DFT results

- dehydrated a-SiO2 (strained, exposed Si sites, 1.4 free OH nm⁻²), surface O atom (bonded to 3 Si; 3.6 Å below the adsorbate-free surface's top heavy atom) beside intact adsorbed BF3, coverage = 0.69/nm2: PBEsol ΔSCF on r2SCAN+rVV10 geometries (remark: its lab check passed, but had no case like this; one small patch, and a learned potential made the glass; the surface is metastable, as it has a lower form; at best metastable, as a reacted form is lower) O 1s binding energy (referenced to the vacuum level of the adsorbate-free surface, calibrated to one measured line) 539.28 eV, O 1s binding energy shift relative to the substrate peak 1.10 eV